First-principles data

Calculations on monoclinic TiZr2HfS6O2 (C2) with HSE06 (remark: doubtful: the cell and its end members may not have kept one structure) yield a mixing energy relative to HfZr2TiO8 and HfZr2TiS8 in the C222 structure of 210.1 meV per atom.